Computed values

r2SCAN run on Au1 Ca2 Ga4 Ir3 in No. 115 finished: absorption of a small sphere in water (400 to 700 nm) = 19 μm²/μm³, absorption of a small sphere in water (700 to 1350 nm) = 4.6 μm²/μm³
r2SCAN run on B2 Fe3 in No. 71 finished: bulk modulus = 219 GPa